| Compound | System | Theory | Remark | Maxwell-averaged electron ionisation rate coefficient ⟨σv⟩ at T_e = 2 eV [m³/s] | Maxwell-averaged electron ionisation rate coefficient ⟨σv⟩ at T_e = 3 eV [m³/s] | Maxwell-averaged electron ionisation rate coefficient ⟨σv⟩ at T_e = 5 eV [m³/s] | Maxwell-averaged electron ionisation rate coefficient ⟨σv⟩ at T_e = 10 eV [m³/s] |
|---|---|---|---|---|---|---|---|
| gaseous W(CO)4(N2) | name: tetracarbonyl(dinitrogen)tungsten | binary-encounter-Bethe (BEB) theory on G0W0 levels//ωB97X-D3(BJ) | not checked against measurements | 1.1e-15 | 6.3e-15 | 3.2e-14 | 1.5e-13 |
| gaseous BH(iPr)2 | name: diisopropylborane | binary-encounter-Bethe (BEB) theory on Hartree-Fock orbitals with an ωB97M-V threshold | not checked against measurements | 2.7e-16 | 2.6e-15 | 2e-14 | 1.2e-13 |
| gaseous InMe2(OAc) | name: (acetato)dimethylindium | binary-encounter-Bethe (BEB) theory on G0W0 levels//ωB97X-D3(BJ) | not checked against measurements | 3.5e-16 | 3.1e-15 | 2.2e-14 | 1.2e-13 |
| gaseous ZnEt(iBu) | name: ethyl(isobutyl)zinc | binary-encounter-Bethe (BEB) theory on G0W0 levels//ωB97X-D3(BJ) | not checked against measurements | 5.4e-16 | 4.3e-15 | 2.8e-14 | 1.4e-13 |